r2SCAN meta-GGA predicts that Sn$_{Ga}$ in Ta$_{4}$ZnGaC$_{2}$ (tantalum zinc gallium carbide) in P$\bar{6}$m2 (site fraction 1/4) (remark: doubtful) has a substitution energy of 0.86 eV.
HSE06 hybrid DFT gives an Al4 In1 P1 Sb4(100) slab in I$\bar{4}$ (19.2 Å thick layer) an ionization energy of 5.32 eV.
DFT (PBEsol) gives V$_{Ni}^{0}$ (site 3 of 4) in Ni-In-Sn compound Ni$_{9}$InSn$_{2}$ in P4/mmm (48-atom supercell, elemental reference states) a formation energy of 1.11 eV.
r2SCAN meta-GGA gives the (110) face of Co-Pt-Ni-Al compound Co$_{2}$PtNi$_{2}$Al$_{5}$ in P4/mmm (6.0 Å thick layer) a density of states within about 0.2 eV of the Fermi level of 0.656 states/eV per atom.
DFT-LDA gives V$_{Cu}^{0}$ (12-fold site) in Cu$_{5}$AlP (copper aluminum phosphide) in P4/mmm (28-atom supercell, elemental reference states) (remark: doubtful: it includes the strain energy of another functional's geometry) a formation energy of 0.90 eV.
DFT (PBEsol) gives the (110) face of Sc-Zr-Zn compound ScZrZn$_{2}$ in Fm$\bar{3}$m (11.6 Å thick layer) a density of states within about 0.2 eV of the Fermi level of 0.916 states/eV per atom.
r2SCAN meta-GGA gives In$_{Mo}$ in MoP (molybdenum phosphide) in P3m1 (site fraction 1/18) a substitution energy of 4.21 eV.
PBEsol+DMFT predicts that Fe5NiAl6 in Cmmm has a calculated band gap of 0.00 eV.
r2SCAN meta-GGA predicts that the Ir-Co-Ni compound IrCo$_{14}$Ni in P4/mmm has a lattice constant a of 5.014 Å and a lattice constant c of 7.077 Å.
r2SCAN+rVV10 gives the (0001) face of MgMn$_{2}$F$_{6}$ (magnesium manganese fluoride) in R$\bar{3}$ (10.1 Å thick layer) a largest spin moment on one atom of 4.415 μB.
OFR2 predicts that MoAl5 in R-3c has a density of states within about 0.4 eV of the Fermi level of 0.262 states/eV per atom.
r2SCAN meta-GGA gives Ga substituting for Al in Ca3Al2As4 in C2/c (1 in 8) a lattice constant a of 12.98 Å, a lattice constant b of 10.11 Å, a lattice constant c of 6.634 Å, a mean distance from the doped site to its 4 nearest neighbours of 2.485 Å and a change in volume per atom of 0.016 %.
r2SCAN+SOC predicts that Si$_{Al}$ in Ru-Ni-Ga-Al compound RuNiGaAl in Pmmm (site fraction 1/8) has a substitution energy of 0.69 eV.
HSE03 predicts that La$_{2}$Sb (lanthanum antimonide) in P4/nmm has a density of states within about 0.2 eV of the Fermi level of 0.913 states/eV per atom.
r2SCAN meta-GGA gives V$_{Se}^{0}$ (next to 1 Cu and 3 Pd) in Pd$_{5}$CuSe$_{8}$ (palladium copper selenide) in I$\bar{4}$m2 (28-atom supercell) a mean outward shift of the defect site's first shell of neighbours of 0.206 Å and a largest shift of a host atom of 0.740 Å.
mBEEF gives the (100) face of Pd-In-Al compound Pd$_{8}$InAl$_{2}$ in C2/m (19.3 Å thick layer) a density of states within about 0.2 eV of the Fermi level of 0.412 states/eV per atom.